DFT results

ωB97M-V without VV10//ωB97X-D3(BJ) predicts that gaseous InCl2(SMe) (name: dichloro(methanethiolato)indium) (remark: not checked against measurements) has a mean electronic polarisability at zero frequency of 14.7 Å³.
transition-state theory on r²SCAN+rVV10 gives (1-ethyl-1,4-cyclohexadiene)(ethylbenzene)ruthenium adsorbed on a full inhibitor layer of trimethoxy(propyl)silane (bound by Si(nPr)(OMe)3 + H* → SiC5H13O2* + CH4O; 2.8 per nm²) on amorphous SiO2 with 4.1 OH per nm² (1.45 nm² cell, gas at 10 Pa) (remark: not checked against measurements; crowded by its periodic images; one patch of a glass that a learned potential made; the slab has a lower form; with estimated vibrations) a lg θeq for molecular adsorption at 250 °C, with no reactions considered of -10.3.
ωB97M-V/SMD//B3LYP-D4 predicts that the fourth intermediate in the aqueous cleavage of the Si-N bond of Si(NH2)3-N(SiH3)2 (a cluster model of silicon nitride) by water (helped by H3PO4) (3 further explicit waters, etchant at 1 mol/L, associative path; at this point: adduct) has a Wiberg index of the scissile Si–N bond to the leaving group of 0.62, an IAO charge on the central Si atom of 1.71 e and a partial charge on the leaving nitrogen from intrinsic atomic orbital analysis of -1.32 e.
a mean-field microkinetic model on RPBE//rev-vdW-DF2 (worse than guessing on published processes) gives thermal ALD of NiSi2 on Si-terminated NiSi2(111) from Ni(CO)4, then SiH3CH3 (doses: 10 Pa for 2 s then 100 Pa for 10 s, with 5 s purges) (remark: this model missed its lab check; growth from the precursor alone may be false; the model has no sink for the precursor's carbon, so any that stays limits growth; saturation is unsure, as dense layers rebuild the surface; no growth of NiSi2; that may be false, as this functional puts deposition too far uphill) a net GPC (Ni, 400 °C) of 0.00 atoms/nm² and a net GPC (Si, 400 °C) of 0.00 atoms/nm².
r²SCAN gives wz-Al₀.₇₅Sc₀.₂₅N with Hf and compensating vacancies on 18.8% and 6.25% of the cation lattice sites, respectively (unstressed, disorder represented by a single Al₂₄Sc₁₂Hf₉N₄₈ quasirandom cell) a longitudinal wave velocity along the c axis at constant electric displacement of 6.65 km/s.
r²SCAN on HSE06 geometries gives the arsenic-platinum pair (AsSi–PtSi) in diamond cubic Si (space group Fd3̄m, cubic) (charge -1, spin 1, about C3v symmetry, nucleus: Si with 3 Si at 2.34 to 2.36 Å and 1 As at 2.37 Å, 3.88 Å from the atom with the most spin, mean of 3 alike) (remark: the ground state is unsure; sensitive to the k-mesh) a net spin within the atom's Voronoi cell of 0.024 electrons.
r²SCAN on r²SCAN+rVV10 geometries predicts that a C atom (in C3H9Si; bonded to 3 H and Si, and to Al of the surface) of the adsorbed product of the step SiMe3(NMe2) → SiMe3* + NMe2* on clean AlN(101̄0) (adsorbate coverage of 1.08 per nm²) (remark: the product may have lower forms) has a C Bader charge (ground state) of -0.89 e, an atoms-in-molecules (AIM) charge on C with the core vacancy present and its charge counted of -1.50 e and an increase in the adsorbate's Bader electron population with the core hole (an overestimate of the charge transfer) of 0.16.
r²SCAN+rVV10 predicts that the coincidence interface of Ru(0001) with two sheets of graphene (13:16 surface unit cell match, twist angle 13.9°, graphene strain -1% and -1%) (remark: an idealized interface; a lower structure may exist) has a nearest-neighbour Ru–C distance across the interface of 2.22 Å.
HSE gives a V_O–2H complex near the a-SiO₂/a-InGaZnO₄ interface in model 2 (in the amorphous InGaZnO₄, 1.2 Å away from interface 1) (remark: one site in one model; the defect moves or rebonds away from this site; a nearby site is lower; a lower structure may be missing; the passivant doesn't stay bonded at the defect; an unsure charge correction; not checked against measurements) a total energy gain from adding 2 free H atoms, with the Fermi level at the top of the valence band of amorphous InGaZnO₄ of 10.80 eV, an energy released on binding 2 free H atoms, for EF at mid-gap of amorphous InGaZnO₄ of 8.18 eV and an E_bind(2 H) referenced to free atoms, positive for binding, at EF = EC of a-InGaZnO₄ of 5.55 eV.
optB88-vdW//rev-vdW-DF2 gives Al(N(CH₃)₂)F(ads) → Al(N(CH₃)₂)(ads) + F(ads) on γ-TiAl(110) (Al termination) (remark: the same calculation in rev-vdW-DF2 missed its lab check) an ETS − EIS, with the adsorbed reactant as initial state of 0.95 eV.
r²SCAN gives Al substitution for Ni at the coincidence-lattice interface between NiAl(110) and O-terminated α-quartz SiO₂(0001) (most stable site, antisite density one per 1.74 nm², cells matched 15:8 at the surfaces, in-plane twist 30°, SiO₂ strains 2.9% and 0.8%) (remark: an idealized interface, with no sites tried inside the SiO2; the partner has distorted) a shortest Al-Ni interatomic distance around the antisite of 2.41 Å, a nearest-neighbour Al-Al distance of the antisite atom of 2.67 Å, an Al antisite Bader charge of 1.56 e and a Voronoi volume of the Al antisite of 16.1 Å³.
ωB97M-V//ωB97X-D3(BJ) predicts that gaseous SbS (name: antimony monosulfide) has a proportion of Sb 5p character in the vertically ionised molecular orbital of 69 %, a proportion of S 3p character in the vertically ionised molecular orbital of 30 % and a root-mean-square radius of the orbital emptied on vertical ionisation of 1.9 Å.